Calculated properties

1. ScOI (C2/m), -1% biaxial strain in the (100) plane: HSE06+D3 maximum first-shell I–neighbour separation r_max 4.383 Å, strain perpendicular to the (100) plane 0.533 %